| Formula | Symmetry | System | Method | Theoretical band gap [eV] |
|---|---|---|---|---|
| TaNbI₆Br₂ | C2, #5 | [010] axis strained uniaxially by +0.75% | HSE06+D3 | 1.03 |
| Pb₂Zn₃STe₄ | R3m, #160 | in the Cd₂Zn₃STe₄ lattice | hybrid DFT (HSE06) | 0.97 |
| Mg₂Ni₃As | R3̄m, #166 | - | DFT-LDA | 0.00 |
| Ge₂BiSbSe₆ | Cm, #8 | - | hybrid DFT (HSE06) | 0.00 |